DFT results

CCHCHO* → CCHCO* + H* on Ir(111)
functional: rev-vdW-DF2
remark: not checked against measurements
reaction energy (each species adsorbed separately): -0.08 eV